Computed values

1. V2CH in P-3m1, (0001) surface: DFT (r2SCAN) surface energy σ 2.1 J/m^2
2. Ba2LaAs2Br in P-3m1, (01-12) surface: DFT (r2SCAN) surface energy σ 0.4 J/m^2
3. LiAl6Si in R-3m, (12-32) surface: r²SCAN+rVV10 surface energy σ 1.0 J/m^2
4. (S4)(S6)(As4O6)2 in Cm, (110) surface: r²SCAN+rVV10 surface energy σ 0.1 J/m^2
5. half-Heusler TiRhBi, (100) surface: DFT (r2SCAN) surface energy σ 1.4 J/m^2
6. LiBeP in R3m, (11-23) surface: DFT (r2SCAN) surface energy σ 0.8 J/m^2
7. (NO2)W2F13 in P-1, (110) surface: r²SCAN+rVV10 surface energy σ 0.1 J/m^2
8. Tl3LaS3 in P21/m, (102) surface: r²SCAN+rVV10 surface energy σ 0.2 J/m^2
9. Sc2Al5Si in P4/mmm, (112) surface: DFT (PBEsol) surface energy σ 1.1 J/m^2
10. K2BaMo2O8 in R3m, (10-11) surface, another termination: r²SCAN+rVV10 surface energy σ 0.5 J/m^2
11. TiPdPb in I-4c2, (111) surface: DFT (r2SCAN) (remark: perhaps lowered by a distortion) surface energy σ 1.1 J/m^2
12. ordered Mg0.5Zn0.5Sc3Ti4N8 in Pmm2, (101) surface: DFT (r2SCAN) surface energy σ 1.3 J/m^2
13. rhombohedral GaF3, (11-20) surface: DFT (r2SCAN) surface energy σ 0.9 J/m^2
14. CaTe2 in Pa-3, (100) surface: r²SCAN+rVV10 surface energy σ 0.4 J/m^2
15. Cu3AlGeS5 in P1, (011) surface: DFT (r2SCAN) surface energy σ 0.5 J/m^2
16. CuAu-type NiPt, (001) surface: DFT (r2SCAN) surface energy σ 2.4 J/m^2
17. PaOs3B in Pm-3m, (111) surface: DFT (r2SCAN) surface energy σ 2.5 J/m^2
18. Bi2Hg3O6 in R-3c, (10-11) surface: r²SCAN+rVV10 (remark: perhaps lowered by a distortion) surface energy σ 0.4 J/m^2
19. NaGaGeAs2 in R3m, (0001) surface: r²SCAN+rVV10 (remark: may be polar) surface energy σ 0.6 J/m^2
20. Sn3As3P in I213, (211) surface: r²SCAN+rVV10 (remark: may be polar) surface energy σ 0.8 J/m^2
21. ScZr4Os5 in R-3m, (10-10) surface: DFT (r2SCAN) surface energy σ 2.8 J/m^2
22. Sr2PtAs2 in Cmc21, (130) surface: r²SCAN+rVV10 surface energy σ 0.9 J/m^2
23. LiNbTe2 in P63/mmc, (0001) surface: DFT (r2SCAN) surface energy σ 0.4 J/m^2
24. Tl2SnCl6 in Fm-3m, (331) surface: DFT (r2SCAN) surface energy σ 0.1 J/m^2